Simulation summary

| formula | symmetry | case | method | remark | result |
|---|---|---|---|---|---|
| rhombohedral S$_{4}$TaW | R3m | neutral tantalum vacancy defect, simulation box of 24 atoms | GAM | - | N(E) within ~0.4 eV of E$_{F}$ 0.300 states/eV per atom |
| cubic AlIrSc$_{2}$ | Fm$\bar{3}$m | hafnium-on-scandium substitution, 1 in every 16 substituted | DFT (PBEsol) | - | N(E) within ~0.4 eV of E$_{F}$ 0.444 states/eV per atom |
| trigonal Hf$_{2}$N$_{3}$V | P$\bar{3}$m1 | titanium-on-vanadium substitution, 1 in every 4 substituted | HSE06 hybrid DFT | doubtful | N(E) within ~0.4 eV of E$_{F}$ 0.285 states/eV per atom |
| cubic I$_{6}$K$_{2}$Mn | Fm$\bar{3}$m | - | HSE06 hybrid DFT | - | cell volume per atom 40.5 Å3/atom |
| cubic CuPtTaZn | F$\bar{4}$3m | (110) surface plane, thickness t = 8.7 Å | HSE06 hybrid DFT | - | computed E$_{g}$ 0.00 eV |
| orthorhombic Ge$_{4}$ScTi | Amm2 | (010) surface plane, thickness t = 9.3 Å | DFT (PBEsol) | - | N(E) within ~0.2 eV of E$_{F}$ 0.663 states/eV per atom |
| trigonal As$_{2}$YbZn$_{2}$ | P$\bar{3}$m1 | (11$\bar{2}$0) surface plane, thickness t = 6.2 Å | r²SCAN+SOC | doubtful: it includes the strain energy of another functional's geometry | surface formation energy 0.84 J m-2 |
| rhombohedral Ag$_{4}$Al$_{2}$Mg | R$\bar{3}$m | (0001) surface plane, thickness t = 6.9 Å | WC | - | N(E) within ~0.2 eV of E$_{F}$ 0.289 states/eV per atom |
| CGaTa$_{2}$ MAX phase | - | palladium-on-tantalum substitution, 1 in every 16 substituted | r2SCAN meta-GGA | - | N(E) within ~0.4 eV of E$_{F}$ 0.357 states/eV per atom |
| tetragonal LaPt$_{2}$SiZn | P4/nmm | - | HSE06 hybrid DFT | doubtful: it includes the strain energy of another functional's geometry | formation energy -1.09 eV atom⁻¹ |
| A15 AuTa$_{3}$ | Pm$\bar{3}$n | tungsten-on-tantalum substitution, 1 in every 24 substituted | DFT (PBEsol) | - | N(E) within ~0.4 eV of E$_{F}$ 1.095 states/eV per atom |
| cubic AuCu | Pm$\bar{3}$m | (110) surface plane, thickness t = 6.5 Å | EAM (force field) | - | surface formation energy 1.32 J m-2 |
| RaGa2Br6 | R3 | sheet, 2 layers | rev-vdW-DF2 | doubtful | ionization potential 6.86 eV |
| orthorhombic CuSn$_{2}$ | Pnma | (100) surface plane, thickness t = 10.7 Å | HSEsol | doubtful: it includes the strain energy of another functional's geometry | surface formation energy 0.71 J m-2 |
| tetragonal CMgNi$_{2}$Ru | P4/mmm | iron-on-ruthenium substitution, 1 in every 6 substituted | r²SCAN+rVV10 | doubtful: the average over energy may be far from the value at the Fermi level itself, and can even change the other way | N(E) within ~0.4 eV of E$_{F}$ 0.415 states/eV per atom |
| Ge2Sb4SeTe7 | Pm | neutral Sb-on-Ge antisite (site 1 of 2), 28-atom cell, from the pure elements | r²SCAN+rVV10 | - | energy of formation 0.33 eV |